DFT results

| compound | symmetry | case | method | remark | result |
|---|---|---|---|---|---|
| the fifth transition state in the aqueous cleavage of the Si-N bond of Si(NH2)3-NHSi(OH)3 (a cluster model of silicon nitride) by F⁻ | - | 3 further explicit waters, etchant at 1 mol/L, associative path; at this point: Si-N breaks | ωB97M-V/SMD//B3LYP-D4 | - | Wiberg bond index of the Si–N bond to the leaving group 0.18; intrinsic atomic orbital partial charge on the central silicon atom 1.81 e; IAO charge on the leaving N -1.01 e |
| HfZrO4 | Pc | C on O's site, polar orthorhombic phase, Hf and Zr in alternate (001) planes, charge -1, spin 1/2, on the O site with 2 Hf and 2 Zr at a mean 2.19 Å, about C1 symmetry, nucleus: Hf with 7 O at 2.04 to 2.25 Å, 4.23 Å from the atom with the most spin | r²SCAN on HSE06 geometries | this charge is never the stable one | N↑ − N↓ in the atom's Voronoi cell 0.005 electrons |
| Pt | Fm-3m | free-standing 0.44 nm diameter [100] nanowire, 4 atoms per repeat | RPBE on rescaled PBEsol geometries | not checked against measurements | energy per atom relative to the bulk crystal at 0 K 1.691 eV atom⁻¹; excess energy per unit nominal surface area at 0 K 1.92 J/m^2 |
| the reaction CF3C(O)CO* → CF3CO* + CO* on Rh(211) | - | - | optB88-vdW//rev-vdW-DF2 | not checked against measurements | reaction energy at infinite separation of the adsorbed species -1.07 eV |
| adsorbed F2 on CH3-terminated amorphous SiO2, with 4.1 CH3 per nm² bonded to surface Si | - | coverage 0.69 per nm², reacted: split into F (on Si) and CH3F (with CH3 from the surface, unbound), 1 F-F bond opened | rev-vdW-DF2//r²SCAN+rVV10 | not checked against measurements; one small patch, and a learned potential made the glass; other products may be lower | E_ads for reactive adsorption from the gas phase (negative if exothermic) -6.17 eV |
| ZrO2 | Pca21, no. 29 | rhenium incorporated on the zirconium sublattice | G0W0@r²SCAN + r²SCAN relaxation energies | spin-orbit coupling matters here, and is left out; less sure for a partly filled d or f shell; a charge may not be stable; the host's gap may be too narrow; not converged with the cell's size; not checked against measurements | (3−/2−) defect level above the top of the valence band 4.63 eV |
| Ti5Si3 | P63/mcm, no. 193 | 0.2 atomic percent excess titanium | RPBE + dilute-defect thermodynamics | the same calculation in r2SCAN missed its lab check on diffusion in compounds | effective activation energy for Ti-vacancy-mediated diffusion in the basal plane at 300 °C (formation + migration) 5.95 eV; effective activation energy for divacancy-mediated diffusion in the basal plane at 300 °C (formation + migration) 5.42 eV |
| Si2N2O | Cmc21, no. 36 | copper incorporated on the silicon sublattice, charge -1, spin 1, about C1 symmetry, nucleus: Cu with 1 O at 1.82 Å and 3 N at 1.87 to 1.91 Å, part of the defect and with the most spin | r²SCAN on HSE06 geometries | transition-metal guests' couplings missed their lab check; the orbital term is left out, and may be large | ⁶³Cu anisotropic hyperfine constant b (A∥ = a + 2b) -35.1 MHz |
| antipolar orthorhombic (Pbca) HfO2 with uncompensated vacancies on 1.56% of the O sites | - | clamped to the polar phase's (111) plane at +2% biaxial strain, in its own lowest orientation, Hf32O63 cell | r²SCAN+rVV10 | not checked against measurements | minimum pseudocubic lattice parameter 5.046 Å; intermediate pseudo-cubic cell parameter 5.076 Å; long-axis lattice parameter of the pseudocubic cell 5.265 Å |
| the gas-phase dissociative ionization e⁻ + GeH3Br → GeH2Br + H⁺ + 2 e⁻ | - | - | r²SCAN-D4//ωB97X-D3(BJ) | not checked against measurements | thermodynamic energy threshold E_thr at 0 K 16.95 eV |
| OH-terminated amorphous Al2O3 (7.2 OH nm⁻²) | - | methoxytrimethylsilane adsorbed, simulation cell cross-section 1.11 nm² | transition-state theory on ωB97M-V//r²SCAN+rVV10 | not checked against measurements; one patch of a glass that a learned potential made; the slab has a lower form | Arrhenius desorption activation energy of the intact molecule at 250 °C 1.15 eV; log10[k_des,mol (s⁻¹)] at 150 °C 5.3; log10[k_des,mol (s⁻¹)] at 250 °C 7.9; log10[k_des,mol (s⁻¹)] at 350 °C 9.7; log10[k_des,mol (s⁻¹)] at 450 °C 10.9 |
| layered hexagonal polymorph of GaN (kept unbuckled) containing 4.17% beryllium in its cation sublattice and 4.17% oxygen in its anion sublattice | - | 0 GPa, Ga46Be2N46O2 quasirandom supercell, single configuration | PBEsol | not checked against measurements | unit-cell dimension a 3.284 Å; lattice constant c 4.755 Å |